Calculated properties

Calculations on the reaction C6H6N* + H2O → aniline + OH* at a full inhibitor layer of aniline (bound by aniline → C6H6N* + ½ H2; 2.0 per nm²) on clean W(110) surface (1.48 nm² cell) with RPBE//r2SCAN+rVV10 (remark: r2SCAN+rVV10 missed its lab check on layers' densities and losses; a higher saddle may lie on the way; the saddle covers only part of the step; the top comes before the co-reactant splits) yield a transition-state energy (relative to the separated reactants) of 0.11 eV. Calculations on the reaction [C2H3O2]* + Mo(C6H6)2 → [C2H3O2]Mo(C6H6)* + C6H6 at a full inhibitor layer of acetic acid (bound by AcOH → C2H3O2* + ½ H2; 5.6 per nm²), less one molecule per cell, on bare TiN(100) surface (1.78 nm² cell) with rev-vdW-DF2//r2SCAN+rVV10 (remark: not checked against measurements; a structure isn't fully relaxed; from a constrained structure, not a true saddle) yield a transition-state energy (relative to the separated reactants) of 2.76 eV.